[GGA-PBEsol] Pd3S2 [R32], (10-11) surface, 13.1 Å film: E_surf = 0.68 J/m2
[LDA] Ca2MnBiO6 [C2/m, no. 12], (010) surface, 8.3 Å thick (remark: not the ground state): electron work function = 4.95 eV
[SCAN+rVV10] In3Ga4AlAs8 [Amm2], neutral Al-on-In antisite (site 3 of 3), 32-atom cell: computed maximum gap around the Fermi energy = 0.410 eV, computed HOMO-LUMO gap = 0.410 eV
[r²SCAN] ScAu4Zn2Al [R-3m, no. 166], neutral aluminum antisite on the scandium site, 32-atom cell, chemical potentials of the pure elements: energy of formation = 1.89 eV
[HSE12s] Hf3ZrN3 [R3m, no. 160]: computed E_gap = 0.00 eV
[SOGGA] Ti4CrGa3 [I4/mmm, no. 139], (100) surface, 10.7 Å thick (remark: doubtful: it includes the strain energy of another functional's geometry): E_surf = 2.06 J/m2
[rVV10] Au3Te6Br2Cl [P1, no. 1]: Hill-averaged shear modulus GH = 9.53 GPa, E_VRH = 26.18 GPa, maximum zone-centre vibrational frequency of the computational cell = 161.2 cm-1, formation energy referenced to the Cm phases of AuTe2Cl and AuTe2Br = 1.801 meV/atom, ν (Hill average) = 0.374, vL (polycrystal) = 2.598 km/s
[GGA-PBEsol] NaLiBe2P2 [P-3m1, no. 164], aluminum at the beryllium position, on 1 of 8 sublattice sites (remark: doubtful): net spin magnetisation per cell = 0.250 μB, largest single-site spin moment (m_max) = 0.022 μB
[HISS] Ta2NbWS8 [Pmm2, no. 25], neutral tungsten antisite on the tantalum site (site 1 of 2), periodic cell with 24 atoms: D(E) averaged from about 0.4 eV below to about 0.4 eV above EF = 0.333 states/eV per atom
[HSE] CsGaSe2 [C2/c]: ΔEf = -1.12 eV/atom
[Stillinger-Weber (force field)] CdHg2Zn2Te5 [R3m, no. 160]: lowest Γ-point phonon frequency excluding acoustic modes (imaginary reported as negative) = 23.08 cm-1
[HLE17] TaMo, (001) film, about 11 Å thick ({110} on the underlying cubic axes), with Ti for the outermost Ta: D(E) averaged from about 0.2 eV below to about 0.2 eV above EF = 1.112 states/eV per atom
[PET-OMat-S (machine-learned potential)] TiNb3C2N2 [I4/mmm, no. 139]: lowest Γ-point phonon frequency excluding acoustic modes (imaginary reported as negative) = 65.61 cm-1
[HSE] GaAl2As3 [Pmn2_1, no. 31]: cell volume per atom = 22.9 Å^3/atom
[HSE] VNi3 [Pmmn, no. 59], (100) surface, 6.1 Å thick: D(E) averaged from about 0.2 eV below to about 0.2 eV above EF = 0.312 states/eV per atom
[GGA-PBEsol] Cs3RbBi4H4 [P1, no. 1]: formation energy referenced to the C2/m phases of CsBiH and RbBiH = 0.614 meV/atom
[OFR2] MgZnTe2 [Pna2_1, no. 33]: computed min. direct gap = 2.048 eV
[r²SCAN] Zr2IrCo [P4/mmm, no. 123] (remark: not the ground state): cell length a = 4.586 angstrom, unit-cell parameter c = 3.297 angstrom
[HSE] LaPd5Ag2 [I4/mmm], (100) surface, 8.3 Å film (remark: doubtful: it includes the strain energy of another functional's geometry): E_surf = 1.17 J/m2
[rVV10] In4Se3S [P2/m, no. 10], free-standing 2D crystal, 2 ML: hole effective mass (harmonic mean over directions) = 2.386 m0
[vdW-DF3-opt2] Sc2HfIr2 [P-3m1], (11-20) surface, 8.9 Å film: D(E) averaged from about 0.2 eV below to about 0.2 eV above EF = 0.851 states/eV per atom
[r²SCAN] Cd3Zn2SeTe4 [I-4m2, no. 119]: cell volume per atom = 31.1 Å^3/atom
[GGA-PBEsol] Ca6Zn5Ga [Cmmm]: cell volume per atom = 23.6 Å^3/atom
[WC] Ba4NiPt7P12 [P-1, no. 2] (remark: doubtful: it includes the strain energy of another functional's geometry): ΔEf = -0.88 eV/atom